Calculated properties

Calculations on monoclinic ordered Cd₀.₅Hg₀.₂₅Zn₀.₂₅Se (Cm) with HSE06 yield a mean distance from the Se site to its 4 nearest neighbours of 2.618 Å.

With r2SCAN+D3(BJ), we obtain for monoclinic LiSeO₃F (C2/m) a mean distance from the Se site to its 4 nearest neighbours of 1.639 Å.